Computed values

| Crystal | Symmetry | System | Functional | Result |
|---|---|---|---|---|
| CsAgF3 perovskite | I4/mcm | O substituting for F (5-fold site), 16.7% O | TPSS | density of states N(E) averaged over approximately EF ± 0.4 eV 0.462 states/eV per atom |
| Ag2ClBr | R-3m | Pb substituting for Ag, 1 in 14 | PW91 | calculated largest spacing between adjacent energy levels near the Fermi level 1.129 eV; calculated HOMO-LUMO gap 0.000 eV |